First-principles data

r2SCANh gives Ag16BiTa15O48 (space group R-3) a density of 9.28 g/cm³ and an energy above competing phases of 12 meV/atom.
r2SCAN+rVV10 gives AlZn8Mg7OF31 (space group Cmm2, No. 35) a density of 4.18 g/cm³, an energy above competing phases of 33 meV/atom and a cohesive energy of 4.46 eV/atom.
r²SCAN predicts that the Ti-Mo-Al compound TiMoAl6 (space group Cmmm, No. 65) has a density of 4.19 g/cm³, an energy above competing phases of -10 meV/atom, a cohesive energy of 4.39 eV/atom and a states at Fermi level of 0.22 per eV per atom.
r²SCAN gives the sodium bismuth niobium oxide Na7Bi2Nb5O21 (space group R-3, No. 148) a density of 4.95 g/cm³, an energy above competing phases of 10 meV/atom and a cohesive energy of 5.28 eV/atom.
r2SCAN+rVV10 predicts that Ba4Be3SiO6N2 (space group C2) has a density of 5.61 g/cm³, an energy above competing phases of 31 meV/atom and a cohesive energy of 5.82 eV/atom.
r2SCAN+rVV10 predicts that the lithium barium silver telluride Li3Ba2AgTe4 (space group Pmc21, No. 26) has a density of 5.24 g/cm³, an energy above competing phases of 12 meV/atom and a cohesive energy of 3.63 eV/atom.
r²SCAN predicts that the cobalt nickel silicide CoNiSi2 (space group P21/m, No. 11) has a density of 6.16 g/cm³, a cohesive energy of 5.13 eV/atom and a states at Fermi level of 0.333 per eV per atom.
r²SCAN predicts that the yttrium germanide Y15Ge32 (space group P321, No. 150) has a density of 5.89 g/cm³, an energy above competing phases of 50 meV/atom, a cohesive energy of 4.57 eV/atom and a states at Fermi level of 0.24 per eV per atom.
r2SCAN+rVV10 predicts that NaCl-type magnesium selenide has a density of 4.23 g/cm³, an energy above competing phases of -720 meV/atom and a cohesive energy of 3.73 eV/atom. When MgSe (Fm-3m) is measured, the density is 4.2 g/cm³ (rock salt). When MgSe (phase not stated) is measured, the cohesive energy is 662 kJ/mol (heats of formation).
r²SCAN gives Al2MgGeP4 (space group I-4, No. 82) a density of 2.68 g/cm³, an energy above competing phases of 31 meV/atom and a cohesive energy of 3.83 eV/atom.
r²SCAN gives BVO (space group P21/c, No. 14) a density of 6.05 g/cm³ and a cohesive energy of 5.15 eV/atom. Experimentally, BiVO4 (pucherite, Pbcn) has a density of 6.57 g/cm³.
r²SCAN gives the zinc titanium niobium oxide ZnTiNb2O8 (space group P-4m2, No. 115) a density of 4.69 g/cm³, an energy above competing phases of 67 meV/atom and a cohesive energy of 6.23 eV/atom.
r2SCAN+rVV10 predicts that CsSc3O5 (space group Pmmm) (no spin) has a density of 4.41 g/cm³ and a cohesive energy of 6.54 eV/atom.
r²SCAN gives the Ta-Ga-Al compound Ta2Ga5Al (space group P21, No. 4) a density of 9.85 g/cm³, an energy above competing phases of 3 meV/atom, a cohesive energy of 4.46 eV/atom and a states at Fermi level of 0.14 per eV per atom.
r2SCAN+U predicts that the manganese vanadium oxide MnV2O7 (space group Cc, No. 9) has a density of 3.21 g/cm³ and an energy above competing phases of 32 meV/atom.
r²SCAN gives the terbium zirconium nitride Tb4Zr2N5 (space group P-3m1, No. 164) a density of 8.78 g/cm³, an energy above competing phases of 39 meV/atom and a states at Fermi level of 0.21 per eV per atom.